Calculated properties

Q: What does r²SCAN give for Ag–Sb–Se glass (5 at.% Ag, 39 at.% Sb and 56 at.% Se) (remark: a learned potential made the glass)?
A: The static dielectric constant is 24.6.

Task: estimate the r²SCAN with HSE06's shift result for Ge–Se glass (18 at.% Ge and 82 at.% Se) (remark: a learned potential made the glass).
Answer: refractive index at 1550 nm 2.509

Q: What does r²SCAN+rVV10 give for P–Se–S glass (15 at.% P, 13 at.% Se and 72 at.% S) (remark: a learned potential made the glass)?
A: The mass density (ρ) is 2.312 g/cm³, the Young's modulus of elasticity is 10.5 GPa, the mean coordination number is 2.15, the average bond distance is 2.128 Å and the formation energy relative to the pure elements is 0.00370 eV/atom.

Task: estimate the r²SCAN+rVV10 result for HfYNbO$_{x}$ glass (Hf:Y:Nb = 60:34:6) (remark: a learned potential made the glass).
Answer: mass density (ρ) 7.837 g/cm³, Young's modulus of elasticity 133 GPa, mean cation coordination number 6.51, average bond distance 2.178 Å and formation energy relative to the pure elements -3.74 eV/atom

Q: What does r²SCAN+D3 give for Si–Sb–Se glass (14 at.% Si, 14 at.% Sb and 72 at.% Se) (remark: a learned potential made the glass)?
A: The energy of formation (E$_{form}$) is -0.209 eV/atom.

Task: estimate the r²SCAN with HSE06's shift result for SiCaPO$_{x}$ glass (Si:Ca:P = 64:28:8) (remark: a learned potential made the glass).
Answer: theoretical optical band gap E$_{g}$ from the Tauc plot 6.80 eV and refractive index at 633 nm 1.573

Task: estimate the r²SCAN+rVV10 result for In–Ge–Te glass (10 at.% In, 23 at.% Ge and 67 at.% Te) (remark: a learned potential made the glass).
Answer: mass density (ρ) 5.538 g/cm³, Young's modulus of elasticity 23.8 GPa, mean coordination number 2.84, average bond distance 2.757 Å and formation energy relative to the pure elements -0.0307 eV/atom

Q: What does r²SCAN+rVV10 give for AsSeS glass (atomic ratio As:Se:S = 20:50:30) (remark: a learned potential made the glass)?
A: The mass density (ρ) is 3.690 g/cm³, the Young's modulus of elasticity is 12.5 GPa, the mean coordination number is 2.20, the average bond distance is 2.317 Å and the formation energy relative to the pure elements is 0.0334 eV/atom.